r2SCAN meta-GGA run on Ti5C2N3 (space group Immm), -1.5% biaxial strain parallel to (001) finished: unit cell dimension a = 2.974 Å, cell length b = 4.204 Å, lattice parameter c = 15.23 Å, density = 5.326 g/cm³, average nearest-neighbour interatomic distance = 2.102 Å, min. Ti–1NN distance = 2.102 Å
r2SCAN meta-GGA run on In3NiAg12 (space group P4/mmm), uniaxial strain ε = -1.2% along [001] finished: unit cell dimension a = 4.199 Å, lattice parameter c = 16.00 Å, density = 9.989 g/cm³, average nearest-neighbour interatomic distance = 2.870 Å, min. Ni–1NN distance = 2.759 Å, longest center-to-vertex distance in the Ni coordination polyhedron = 2.969 Å